Calculated properties

- ferroelectric orthorhombic ZrO₂, Bi dopant on a Zr site: r2SCAN with HSE06 band edges (remark: a further charge may be stable; this method missed its lab check) maximum stable charge state 1 e, lowest value of q among the stable charge states -1 e
- cubic AlIn₃As₄ (No. 215), P dopant on an Al site, alloy with an ordered atomic arrangement: r2SCAN+rVV10 with HSE06 band edges maximum stable charge state 2 e, lowest value of q among the stable charge states 0.00 e
- h-BN (No. 194), K in an interstitial position: r2SCAN+rVV10 with HSE06 band edges (remark: a lower state may be missing; a further charge may be stable) maximum stable charge state 1 e, lowest value of q among the stable charge states 0.00 e
- zinc-blende BAs, H dopant on an As site: DD-RSH-CAM maximum stable charge state 1 e, lowest value of q among the stable charge states -1 e